With r2SCAN+rVV10, we obtain for Ba2VSe5 (space group Cm) a rigidity modulus of 15.8 GPa, a Young's modulus of 41.1 GPa, a Poisson's ratio ν of 0.30, a ρ of 5.02 g/cm^3, a B of 34.5 GPa and a universal anisotropy factor AU of 0.60.